Computed values

YGa2AlP4 [#6] / HSE06@PBE / calculated minimum direct energy gap: 2.095 eV
HfZrSeS3O2, ultrathin sheet, -1% biaxial strain in its plane / LDA / calculated minimum direct energy gap: 1.024 eV
GeSb2SeTe3, ultrathin sheet, +1% uniaxial strain along a shortest lattice vector / PBE / calculated minimum direct energy gap: 0.753 eV
Ge3Si3N8 [#6], +1% biaxial strain in the (100) plane / PBE / calculated minimum direct energy gap: 2.954 eV